r2SCAN run on H₆OsZn₂ (space group P2₁/c, no. 14) finished: magnetic moment = 0.00 μB per atom
r2SCAN run on Li₂Si₂O₅ (lithium disilicate) (space group Pbcn, no. 60) finished: high-frequency dielectric constant ε∞ (r2SCAN) = 2.45
r2SCAN+rVV10 run on Cl₇InPb (space group C2/m, no. 12) finished: enthalpy of formation = -1.12 eV atom⁻¹
r2SCAN+rVV10 run on ThTi2O6 (space group C2/m) finished: conduction-band density of states effective mass = 3.60 m_e, minimum directional electron effective mass = 1.33 m_e, maximum directional electron effective mass = 31.58 m_e, energy separation to the next conduction band at the CBM = 0.40 eV, valence-band DOS effective mass = 4.18 m_e, minimum eigenvalue of the hole effective-mass tensor = 1.02 m_e
NEVPT2 run on KO₂Sc (space group R-3m, no. 166) finished: vertical excitation energy to the ⁴T2 state of Cr(III) = 1.92 eV, Cr³⁺ ⁴T1(F) band energy = 2.91 eV
HSE06+D3 run on HgCl₂ (mercury(II) chloride) (space group Pnma, no. 62) finished: calculated min. direct gap = 4.26 eV, density = 5.55 g/cm3, energy relative to competing phases = -108 meV/atom; vs experiment: band gap = 4.4 eV, density = 5.44 g/cm³ (orthorhombic, 298 K)
r2SCAN, against HSE06's band edges run on enargite-type copper thiophosphate, Hᵢ finished: ionisation energy of the defect's deepest level with respect to the closer band edge = 0.84 eV, donor ionization energy ΔED from the conduction band edge = 1.41 eV, interstitial hydrogen acceptor energy EA − EV = 0.84 eV
r2SCAN run on NaLiTa2O6 (space group R3) finished: magnetic moment = 0.00 μB per atom
PET-MAD, by classical dynamics run on Na₃AlF₆ (sodium aluminum fluoride) (space group P2₁/c, no. 14), element: Na, temperature: 600, vacancies: 2 finished: activation energy for Na diffusion with 2% Na vacancies from MD with a universal potential = 0.40 eV
r2SCAN+rVV10 run on BiHgRe₃Ti₄ (space group I4mm, no. 107) finished: density = 12.02 g/cm3, cohesion energy = 5.52 eV atom⁻¹, total density of states (TDOS) at EF = 0.64 per eV per atom
r2SCAN run on AcGaIrSn₂ (space group P4/nmm, no. 129), nonmagnetic calculation finished: atomic volume = 24.9 A^3/atom
a learned potential, on slabs that it relaxed and DFT didn't run on ILa₃Ni₄ (space group P-6m2, no. 187) finished: average surface energy of the equilibrium crystal shape from slabs relaxed with a machine-learned potential rather than DFT = 0.86 J/m², surface area share of the dominant form in the equilibrium morphology (slabs relaxed by ML potential, not DFT) = 44 %, flatness of the Wulff polyhedron based on surface slabs relaxed only with a machine-learned force field = 2.14, elongation of the equilibrium crystal shape from slabs relaxed with a machine-learned potential rather than DFT = 1, equilibrium morphology sphericity (slabs optimised by ML potential, not by DFT) = 0.86
r2SCAN+rVV10 run on (1 1 0) TaTc surface (space group Pm-3m, no. 221) finished: WF = 4.79 eV
PBE run on InNi₄Sr (space group F-43m, no. 216) finished: atomic volume = 15.6 A^3/atom
r2SCAN+rVV10 run on InKO₆Zr₂ (space group P-1, no. 2) finished: atomic volume = 15.9 A^3/atom
VASP (PBE) run on 20-micron 4H-B₄AsP₃ layer with 7E15/cm³ doping finished: breakdown voltage (BV) = 523 V, E_crit = 1.16 MV/cm, field at which the electron impact ionization coefficient reaches 10⁴ cm⁻¹ = 1.38 MV/cm
r2SCAN+rVV10 run on HfSnO4 (space group Pmmm) finished: enthalpy of formation = -2.88 eV atom⁻¹
rev-vdW-DF2 run on Br₆Sn₂Sr (space group C2/m, no. 12) finished: enthalpy of formation = -1.25 eV atom⁻¹
r2SCAN+rVV10 run on ClCs₂I (space group I4/mmm, no. 139) finished: density = 4.32 g/cm3, energy relative to competing phases = 51 meV/atom, cohesion energy = 3.10 eV atom⁻¹
r2SCAN+rVV10 run on (1 1 1) AcInTe₂ surface (space group Fm-3m, no. 225), another termination finished: specific surface energy = 0.51 J/m²
PET-MAD corrected by r2SCAN+rVV10, by classical dynamics run on Ag₃Br₁₁Ca₃K₂ (space group Cm, no. 8), element: Ag, temperature: 600, vacancies: 0 finished: log Ag tracer diffusivity (or upper bound) in the defect-free crystal at 600 K = -5.14 log₁₀ of cm²/s, log₁₀ of the MD-simulated 600 K Ag ionic conductivity σ (defect-free lattice, DFT-corrected machine-learning potential, may be an upper limit) = -0.81 S/cm, Arrhenius activation energy of silver diffusivity in the pristine bulk crystal from MD simulations using a DFT-corrected machine-learning potential = 0.21 eV
r2SCAN run on MoO2-type technetium dioxide, nonmagnetic calculation finished: calculated bandgap energy = 0.00 eV
HSE06 run on Br₆K₃Sc (space group R-3, no. 148) finished: calculated bandgap energy = 4.83 eV
r2SCAN run on Al₂₀SrTi₂ (space group Fd-3m, no. 227), Hᵢ finished: binding energy of a single interstitial H atom = -0.32 eV, relaxation volume Ω_rel of an interstitial hydrogen atom = 3.2 Å^3, Δμ_tot of the cell upon incorporation of a single H atom = 0.00 μ_B